Computed values

DD-PBE0 on HSE06 geometries run on sapphire (alumina), Ir_i center, charge 0, spin 1/2, about C1 symmetry, nucleus: Al with 5 O at 1.80 to 2.02 Å, 2.4 Å from the atom with the most spin (remark: this charge is never the stable one; the sign means little, as η is near 1) finished: ²⁷Al C_Q = 7.00 MHz
PBEsol on HSE06 geometries run on 2H-aluminum nitride, Ca_Al–Ge_Al, charge +1, spin 1/2, about C1 symmetry, nucleus: Al with 4 N at 1.86 to 1.94 Å, 1.94 Å from the atom with the most spin finished: ²⁷Al C_Q = 8.08 MHz, Voronoi atomic spin population ρ = 0.001 electrons